First-principles data

At the r2SCAN+rVV10 level, the reaction SiH2Cl2(g) → SiHCl2* + H* (dissociative adsorption) at the two atoms of one dimer (bare Ge and bare Ge) on bare Si(001)-2×1 capped with three atomic layers of Ge (2.36 nm² supercell) shows a Si-Ge distance at the transition state (a bond that the reaction forms) of 2.61 Å, a H-Ge distance at the transition state (a bond that the reaction forms) of 1.70 Å, a Si-H distance at the transition state (a bond that the reaction breaks) of 1.72 Å and a lower bound on the transition state's imaginary frequency of 94 cm-1.
At the CCSD(T)//ωB97X-D3(BJ) level, the gas-phase DEA reaction AlCl2(NSi2H6) + e⁻ → AlCl(NSi2H6)⁻ + Cl (remark: not checked against measurements) shows a thermochemical threshold energy at 0 K of 2.80 eV.
According to transition-state theory on PBEsol, a single Rh adatom at an Sb-substituted B-type step of Rh(111), with every second edge atom replaced by Sb (remark: the same calculation in r2SCAN+rVV10 missed its lab check on barriers; the adatom is metastable, as it's lower once it enters or rearranges the surface; the added element's arrangement is assumed; the prefactor is assumed, and may be tenfold off) has a rate per path of descending the step by exchange (25 °C) of 3.9e+06 s⁻¹, a rate per path of descending the step by exchange (100 °C) of 5.6e+07 s⁻¹, a rate per path of descending the step by exchange (250 °C) of 1.1e+09 s⁻¹ and a rate per path of descending the step by exchange (400 °C) of 6.1e+09 s⁻¹.
At the ωB97M-V//r2SCAN+rVV10 level, the reaction OH* + CF3COOH → O2CCF3* + H2O on methylated a-SiO2 slab modeling SiOCH, bearing 2.8 Si-CH3 groups and 1.4 OH groups per nm² (surface cell area 1.45 nm²) (remark: not checked against measurements; one patch of a glass that a learned potential made; the slab may have a lower form) shows a reaction energy (from the separated reactants to the adsorbed products) of -0.44 eV, a reaction energy (from the separated reactants to the separated products) of -0.07 eV and a desorption energy of the gaseous product of 0.37 eV.
According to r²SCAN, a Ga atom (bonded to 4 O; 3.25 Å from the defect) at an O vacancy holding one H (charge +1; as H on metal; the missing O was bonded to 2 In and 1 Ga; nearest metals Ga at 1.8 Å, In at 2.3 Å, In at 2.4 Å, Ga at 3.3 Å and Zn at 3.4 Å) in low-density a-InGaZnO4 (ρ = 4.75 g/cm³) (remark: not checked against measurements; a learned potential made the glass; without the cell's charged background, about 0.2 eV higher per unit of positive charge; with the core hole its sign may differ) has an initial-state Ga 1s binding-energy shift (relative to its element's mean in the defect-free film) of 0.33 eV and an initial-state Ga 1s binding-energy shift (relative to the same atom without the defect) of 0.43 eV.
According to r²SCAN, Cl on O's site in amorphous In-Ga-Zn oxide (In:Ga:Zn = 1:3:6) (charge -1, as a chloride ion, with two electrons trapped near it, with Cl bonded to Zn at 2.39 Å, Zn at 2.46 Å, Zn at 2.57 Å) (remark: a learned potential made the glass; the ion has left its site, so it's more like an interstitial near a neutral vacancy) has a highest harmonic wavenumber of the defect's atoms, with the host held of 237 cm-1 and a Bader charge of that Cl of -0.67 e.
At the HSE06-D3(BJ)//r2SCAN+rVV10 level, the etch step (*Si)GeHCl2 → *SiH + GeCl2(g) (GeCl2 leaving) on (111) surface of silicon with every outermost atom terminated by a single hydrogen atom (cell area 1.15 nm²) (remark: r2SCAN+rVV10 missed its lab check on barriers) shows an activation barrier of 1.68 eV and a reverse barrier (from the adsorbed products) of 1.09 eV.
At the CCSD(T)//PBE0-D3(BJ) level, the gas-phase reaction SiH(NMe2)3 → SiH2(NMe2)2 + MeN=CH2 (remark: not checked against measurements) shows an activation enthalpy at 298 K (one step) of 311.9 kJ/mol.
At the r2SCAN+rVV10 level, Cu(111) with adsorbed Si(NCO)4 and no other surface species or termination layer (non-dissociative adsorption, θ = 1.14 nm⁻²) shows a shortest nonbonded distance from adsorbate N to surface Cu of 3.00 Å.
According to PBEsol + transition-state theory with r2SCAN vibrations, Al4Ca (I4/mmm) (Al-rich by 0.2 at.%) (remark: the same calculation in r2SCAN missed its lab check on diffusion in compounds; a lower path may exist) has a Arrhenius activation energy at 300 °C of the net-transport (not tracer) diffusivity of Al (in the basal plane) of 0.69 eV, a log10 of the net-transport (not tracer) diffusivity of Al in cm²/s at 100 °C (in the basal plane) of -12.2, a log10 of the net-transport (not tracer) diffusivity of Al in cm²/s at 300 °C (in the basal plane) of -9.0 and a log10 of the net-transport (not tracer) diffusivity of Al in cm²/s at 400 °C (in the basal plane) of -8.1.
According to binary-encounter-Bethe (BEB) theory on Hartree-Fock orbitals with an ωB97M-V threshold, gaseous Cu(CNMe) (name: (methyl isocyanide)copper) (remark: not checked against measurements; Hartree-Fock's electronic state may differ from DFT's) has an electron-impact ionization rate coefficient (Maxwellian electrons, kT = 2 eV) of 2.8e-15 m³/s, an electron-impact ionization rate coefficient (Maxwellian electrons, kT = 3 eV) of 9.3e-15 m³/s, an electron-impact ionization rate coefficient (Maxwellian electrons, kT = 5 eV) of 2.9e-14 m³/s and an electron-impact ionization rate coefficient (Maxwellian electrons, kT = 10 eV) of 8.9e-14 m³/s.
At the PBEsol + defect scattering theory level, Rh on Si's site in CoSi2 (Fm-3m) (remark: not checked against measurements) shows a residual resistivity in the dilute limit of 27.3 μΩ cm per at.%.
According to r2SCAN+rVV10, an inhibitor layer of CF3COOH (bound by CF3COOH → C2O2F3* + ½ H2) on bare TiN(100) surface (surface cell area 1.78 nm²) (remark: this method missed its lab check on layers' densities and losses) has a reaction energy per added molecule (from 3.9 to 4.5 per nm²) of -2.62 eV, a reaction energy per added molecule (from 4.5 to 5 per nm²) of -2.58 eV, a reaction energy per added molecule (from 5 to 5.6 per nm²) of -2.07 eV and a reaction energy per added molecule (from 5.6 to 6.2 per nm²) of 1.37 eV.
According to PBEsol on rescaled r2SCAN geometries, a free-standing 0.44 nm thick (110) film of Ag (Fm-3m) (3 atomic layers) (remark: this method missed its lab check on elements' work functions) has a work function of 4.41 eV.
According to PBE0-D3(BJ)//ωB97X-D3(BJ), the gas-phase dissociative ionization e⁻ + Fe(dmbd)(CO)2 → Fe(dmbd)(CO) + CO⁺ + 2 e⁻ (dmbd: 2,3-dimethylbutadiene) (remark: not checked against measurements; a ground state's spin is unsure) has a thermochemical threshold energy at 0 K of 15.26 eV.
According to ωB97M-V//ωB97X-D3(BJ), the gas-phase dissociative electron attachment e⁻ + NEt → H2CN + CH3⁻ (parent molecule: ethylnitrene) (remark: not checked against measurements) has a thermochemical threshold energy at 0 K of 0.91 eV.